Simulation summary

Q: What does rev-vdW-DF2 give for an ordered monolayer of the thiol C12H23F3S (R-SH → RS* + ½ H2, R = 12,12,12-trifluorododecyl) on pristine RuAl(110) (remark: not checked against measurements; r2SCAN+rVV10's magnetism here may be an artefact; a small difference, which magnifies errors)?
A: The incremental reaction energy per added molecule (3.19 → 3.99 nm⁻², negative if exothermic) is -3.7 eV.

Task: estimate the LAK on r2SCAN geometries result for an O atom (bonded to 3 Ga; 3.57 Å from the defect) at interstitial H (charge -1; as H on metal; nearest metals Ga at 1.7 Å, Zn at 1.8 Å, Ga at 2.8 Å, Ga at 3.0 Å and Ga at 3.1 Å) in amorphous In-Ga-Zn-O (In:Ga:Zn = 1:4:1) (remark: such values missed their lab check; a learned potential made the glass; usually not the lowest form at this charge).
Answer: ¹⁷O quadrupole coupling constant (C_Q) 5.27 MHz

Task: estimate the harmonic transition-state theory on rev-vdW-DF2 result for CH3CHC_ads → CH2CHC_ads + H_ads on aluminum-terminated Ni2Al3(10-11) (remark: this method missed its lab check on barriers).
Answer: decadic logarithm of the forward rate coefficient in s⁻¹ at 200 °C 2.8, decadic logarithm of the forward rate coefficient in s⁻¹ at 300 °C 4.6, decadic logarithm of the forward rate coefficient in s⁻¹ at 400 °C 5.8 and log10 of the reverse rate constant in s⁻¹ at 300 °C, per site at unit coverages 3.7

Q: What does PBEsol give for K on Zn's site in wurtzite ZnO (P63mc) (charge -1)?
A: The radial distance R of the 3 nearest O atoms from K is 2.38 angstrom, the spring constant along the K–O axis for each of the 3 nearest O atoms is 4.4 eV/Å², the distance between K and its 4th closest O neighbour is 2.44 angstrom and the bond-stretching force constant k between K and its 4th closest O atom is 3.5 eV/Å².

Task: estimate the r2SCAN result for HfO2 (polar orthorhombic, No. 29) doped with Y and W on 12.5% and 6.25% of the cation sites respectively (stress-free, one quasi-random Hf26Y4W2O64 cell, single domain, axis 1 the long one and 3 along the polarization as counted from fluorite) (remark: not checked against measurements).
Answer: elastic modulus C11 302 GPa, elastic modulus C22 368 GPa, elastic modulus C33 371 GPa, elastic modulus C23 120 GPa, elastic modulus C13 87 GPa and elastic modulus C12 114 GPa

Task: estimate the r2SCAN on r2SCAN+rVV10 geometries result for an F atom (bonded to Si; one of 2 alike) of intact adsorbed SiF2 on bare NiSi (010) substrate (Pnma axes, b < a, c) (coverage 0.89 per nm²) (remark: the thin slab distorts; the surface is metastable, as it has a lower form; at best metastable, as a reacted form is lower).
Answer: ground-state Bader charge of F -0.85 e, Q_Bader of F (final state, incl. core-hole charge) -0.07 e and Bader electrons gained by the adsorbate upon core-hole creation (overestimates the charge transfer) 0.98

Q: What does PBEsol on HSE06 geometries give for a Co_Hf center in hafnon (HfSiO4) (charge -1, spin 2, about C2v symmetry, nucleus: Si with 4 O at 1.61 to 1.62 Å, 2.79 Å from the atom with the most spin) (remark: the isotropic part lacks core polarization)?
A: The ²⁹Si Fermi contact term is 2.65 MHz and the A_dip(²⁹Si) (A∥ = A_iso + 2A_dip) is -0.51 MHz.

Task: estimate the r2SCAN+rVV10 result for HfO2 (polar orthorhombic, No. 29) doped with La and V on 6.25% and 6.25% of the cation sites respectively (stress-free, one quasi-random Hf28La2V2O64 cell, single domain, axis 1 the long one and 3 along the polarization as counted from fluorite) (remark: not checked against measurements; uncertain, as one strain is very soft).
Answer: piezoelectric charge coefficient (d31) -5.4 pm/V, piezoelectric charge coefficient (d32) -1.6 pm/V, piezoelectric charge coefficient (d15) 8.3 pm/V and piezoelectric charge coefficient (d24) 11.7 pm/V

Q: What does rev-vdW-DF2 give for the MnP-type RhSi(011) slab with one Rh-for-Si substitution 2.6 Å from its Si-terminated surface (axes b < a < c)?
A: The vertical position of Rh above the clean surface's outermost atoms is -2.32 angstrom, the shift of Rh from its lattice site is 0.30 angstrom, the nearest Rh–Si separation is 2.40 angstrom, the Rh–Rh separation to the closest rhodium atom is 2.60 angstrom, the Rh Bader charge is -0.40 e and the greatest distance moved by a host atom is 0.52 angstrom.

Task: estimate the r2SCAN-D4/SMD//B3LYP-D4 result for H2O2 + Ti(NH2)3(NHTi(NH2)3) → Ti(NH2)4 + Ti(NH2)3(OOH) (in water) (undissociated molecules at 1 mol/L in pure water, no explicit solvent) (remark: checked against only a few measurements).
Answer: reaction free energy at 25 °C -53.4 kJ/mol

Task: estimate the r2SCAN result for an O atom (bonded to 4 In; 2.70 Å from the defect) at an O vacancy holding one H (charge -1; as H on metal; the missing O was bonded to 3 In and 1 Zn; nearest metals In at 1.8 Å, In at 2.3 Å, Zn at 2.7 Å, In at 3.7 Å and In at 3.8 Å) in In-Zn-O in the amorphous phase (In:Zn at. ratio 2:1) (remark: such values missed their lab check; a learned potential made the glass; it may ionize in a larger cell; metals trap two of the electrons, and in HSE06 such forms are almost never as stable as charge +1).
Answer: ¹⁷O quadrupole coupling constant (C_Q) 2.04 MHz and electric field gradient asymmetry parameter 0.45

Q: What does r2SCAN give for an α-In2Se3-type monolayer of GaInSe2Te with Se-Ga-Te-In-Se stacking from the bottom (relaxed from a polar start, fourfold metal below and sixfold above) (remark: not checked against measurements; rough, as the gap is nearly or fully closed; another form is lower than the polar one)?
A: The valence band maximum with respect to the top-surface vacuum level is -5.643 eV and the conduction band minimum relative to the top vacuum level is -5.652 eV.

Task: estimate the BEEF-vdW on rev-vdW-DF2 geometries result for an ordered monolayer of the alcohol C10H5F17O (R-OH → RO* + H*, R = 1H,1H,2H,2H-perfluorodecyl, H* on a surface anion) on bare tetragonal SrTiO3(001), TiO2-ended (remark: not checked against measurements; a small difference, which magnifies errors).
Answer: incremental reaction energy per added molecule (1.65 → 2.20 nm⁻², negative if exothermic) -1.1 eV and incremental reaction energy per added molecule (2.20 → 3.30 nm⁻², negative if exothermic) -1.8 eV

Task: estimate the PBEsol result for substitutional Ag on the Al sublattice at the (211) twin boundary in θ-CuAl2 (one solute atom per 0.74 nm²) (remark: not checked against measurements).
Answer: solute-induced change in the work of separation per solute atom in the Rice-Wang model, lowest-energy site on either fracture surface (negative = embrittling) -0.23 eV

Task: estimate the r2SCAN+rVV10 on r2SCAN geometries result for one impact of a neutral 25 eV H atom on bare a-Al2O3 surface (incident along the normal, aimed at a point 0.1 Å from the highest Al atom, on a line that passes 0.10 Å from Al 0.5 Å below the top and 1.69 Å from O at the top, slab at 0 K, at the moment of the greatest force on the projectile) (remark: not checked against measurements; one trajectory, not a mean; a learned potential made the glass).
Answer: potential energy referenced to the undisturbed surface and a distant projectile 23.81 eV

Task: estimate the PBEsol on HSE06 geometries result for interstitial C in diamond-cubic Ge (Fd-3m) (at the measured lattice, charge +1, spin 1/2, about C2v symmetry, nucleus: C with 3 Ge at 1.86 to 1.95 Å, part of the defect and with the most spin).
Answer: isotropic ¹³C hyperfine coupling constant 56.5 MHz, axial component b of the carbon-13 hyperfine tensor (A∥ = a + 2b) 43.9 MHz and Voronoi spin population of the atom 0.510 electrons

Q: What does HSE06 give for Al on N's site in wurtzite AlN (P63mc) (net spin 0 μB at charge +4 and 1 μB at charge +3) (remark: the same atoms are lower as another defect; one charge is never the lowest (negative U); an unsure charge correction; such values missed their lab check)?
A: The relaxation energy in charge state +4, from the equilibrium geometry of charge state +3 is 1.46 eV and the relaxation energy in charge state +3, from the equilibrium geometry of charge state +4 is 1.15 eV.

Task: estimate the r2SCAN result for He trapped at a vacancy of V in VSi2 (P6_222) (He next to 10 Si and 4 V).
Answer: Bader charge on He -0.11 e and He Bader volume 4.8 Å3

Q: What does HSE06 give for the Y_Ge–P_Ge center in alpha-quartz GeO2 (charge +1, spin 1/2, about C1 symmetry, nucleus: O with 1 Ge at 1.71 Å and 1 Y at 2.06 Å, 2.87 Å from the atom with the most spin) (remark: a lower, rearranged state exists)?
A: The oxygen-17 hyperfine interaction tensor eigenvalue closest to zero is -1.89 MHz, the intermediate-magnitude principal value of the ¹⁷O hyperfine tensor is -2.03 MHz, the ¹⁷O principal hyperfine coupling constant (largest in magnitude) is -24.8 MHz and the core correction A1c to the ¹⁷O Fermi-contact hyperfine coupling is 6.30 MHz.

Q: What does HISS give for La on Zr's site in monoclinic ZrO2 (P21/c) (net spin 1 μB at charge 0 and 0 μB at charge -1) (remark: the same atoms are lower as another defect; this method missed its lab check)?
A: The (-1/0) level relative to the valence band maximum is 1.19 eV and the (-1/0) level's depth below the conduction band minimum is 4.94 eV.

Task: estimate the DD-r2SCAN result for W on In's site next to a vacancy of Zn in InGaZnO4 (P2/m) (with its cations ordered, on the In site with 6 O neighbours at a mean 2.19 Å, net spin 1 μB at charge +2 and 0 μB at charge +1) (remark: such values missed their lab check).
Answer: emission linewidth at 0 K for electron capture by the +2 charge state 0.47 eV

Task: estimate the optB88-vdW//rev-vdW-DF2 result for HI adsorbed on Ir(111) precovered with 7.8 Cl per nm² (1.03 nm² cell) (remark: the same calculation in rev-vdW-DF2 missed its lab check on clean surfaces; the layer rearranges into a higher form than its reference, and a lower one may exist; an adsorbed state may be short-lived; the search may have missed a lower arrangement of the layer).
Answer: change in adsorption energy relative to the clean surface (positive = weaker binding) 0.28 eV

Q: What does HISS give for an O vacancy with 2 Al in place of Hf and Zr beside it near the interface of orthorhombic Hf0.5Zr0.5O2(100) on amorphous SiO2 (0.3 Å into the orthorhombic Hf0.5Zr0.5O2 from interface 1) (remark: one site in one model; a metastable level in HSE06; involves a charge at which the stack's own anions bond to each other; the same calculation in HSE06 missed its lab check)?
A: The position of the +2/+1 level above the valence-band top of orthorhombic Hf0.5Zr0.5O2 is 2.48 eV.

Task: estimate the HSE06-D3//r2SCAN+rVV10 result for Ti(NMe2)4 adsorbed on bare β-Si3N4(0001) (coverage 0.67 per nm², reacted: split into TiC6H18N3 (on N and Si) and C2H6N (on Si), 1 Ti-N bond opened) (remark: not checked against measurements; the surface is metastable, as it has a lower form; other products may be lower).
Answer: reactive adsorption energy from the gas (negative if exothermic) -7.34 eV

Q: What does r2SCAN on an unrelaxed geometry taken from a crystal give for gaseous Fe(C15H19)2 (C15H19 has SMILES CC(C)c1c[c-](C(C)C)c2ccccc12) (from the crystal with space group P21/c, 4 formula units per primitive cell)?
A: The energy difference E(S = 1) minus E(S = 0) is 91 kJ/mol and the energy difference E(S = 2) minus E(S = 0) is 189 kJ/mol.

Q: What does r2SCAN with a full core hole give for an O atom (neighbours Ga at 1.84 Å (which has 4 O), Ga at 1.84 Å (5 O), Zn at 2.05 Å (4 O)) in Ga-Zn-O in the amorphous phase (Ga:Zn at. ratio 2:1) (defect-free, quenched sample 5, 1 eV broadening, energy scale calibrated to ZnO's measured peak) (remark: such values missed their lab check; a learned potential made the glass)?
A: The X-ray absorption onset E_onset at the O K edge (0.25 Mb criterion) is 532.41 eV, the centre of gravity of the oxygen K-edge X-ray absorption spectrum over 528–548 eV is 538.69 eV, the O K-edge NEXAFS peak position (1st of 2) is 535.3 eV and the O K-edge absorption peak energy (2nd of 2 peaks) is 537.8 eV.

Task: estimate the CCSD(T)//ωB97X-D3(BJ) result for the gas-phase dissociative electron attachment e⁻ + YH(NMe2)2 → YH(NMe2) + NMe2⁻ (remark: not checked against measurements).
Answer: Eth (thermochemical, 0 K) 3.27 eV

Task: estimate the ωB97M-V/C-PCM//B3LYP-D4 result for the solution-phase reaction NH2OH + SiH2(OH)(AsH2) → SiH2(OH)(ONH2) + AsH3 (solvent: water) (undissociated molecules at 1 mol/L in pure water, no explicit solvent) (remark: checked against only a few measurements).
Answer: reaction free energy at 25 °C -73.0 kJ/mol

Q: What does r2SCAN give for HfB2 (P6/mmm) (AlB2-type structure, in tension along [0001], other stresses relaxed) (remark: this method missed its lab check)?
A: The ideal tensile strength (first maximum of the true stress) is 58.8 GPa and the σ_ideal/E is 0.140.

Q: What does transition-state theory with Eckart tunneling on r2SCAN-D4//ωB97X-D3(BJ) give for the gas-phase abstraction Sc(Me-amd)Cp2 + H → Sc(CH3NC(CH2)NCH3)Cp2 + H2 (Me-amd: N,N'-dimethylacetamidinate) (remark: not checked against measurements)?
A: The base-10 logarithm of the limiting high-pressure rate constant k∞ in cm³ molecule⁻¹ s⁻¹ at 100 °C is -11.5, the base-10 logarithm of the limiting high-pressure rate constant k∞ in cm³ molecule⁻¹ s⁻¹ at 200 °C is -11.4, the base-10 logarithm of the limiting high-pressure rate constant k∞ in cm³ molecule⁻¹ s⁻¹ at 300 °C is -11.3 and the base-10 logarithm of the limiting high-pressure rate constant k∞ in cm³ molecule⁻¹ s⁻¹ at 400 °C is -11.2.

Q: What does optB88-vdW//rev-vdW-DF2 give for H abstraction from adsorbed BH2OC(CH3)(CHC(CH3)(O)), giving BHOC(CH3)(CHC(CH3)(O))* + H*, on Ru(10-11) (remark: the same calculation in rev-vdW-DF2 missed its lab check; a lower, chelated state may have been missed; further bonds break past the saddle)?
A: The activation energy (Ea) relative to the adsorbed reactant state is 0.01 eV.

Task: estimate the r2SCAN+rVV10//rev-vdW-DF2 result for the reaction Me-amd* + NH3* → HMe-amd* + NH2* on Co(0001) (HMe-amd: N,N'-dimethylacetamidine, Me-amd: N,N'-dimethylacetamidinate) (remark: the same calculation in rev-vdW-DF2 missed its lab check).
Answer: activation energy Ea (reference: reactants adsorbed separately) 1.04 eV